Computed values

When monoclinic TcLi4H6 (C2/c) is calculated with r2SCAN, the electron effective mass at 20° from the normal to the ab plane is 1.7 m_0, the electron effective mass along b is 4.3 m_0 and the effective electron mass at 14° to the [10−1] direction is 5.3 m_0.